Simulation summary

crystal & symmetry & method & result \\
\hline
potassium aluminium molybdate & P-3m1 & r2SCAN meta-GGA & electron mass (in the ab plane) 5.4 m_e; electron mass (along c) 10 m_e \\
FrLuTe4 & P4/nbm & r²SCAN+rVV10 & electrons per atom (filled shells, Lu 5d) 2.0; electrons per atom (filled shells, Lu 4f) 14; band centre from the valence band top (filled shells, Lu 4f) -5.85 eV; electrons per atom (filled shells, Te 5s) 1.8; band centre from the valence band top (filled shells, Te 5s) -11.68 eV; electrons per atom (filled shells, Te 5p) 4.4 \\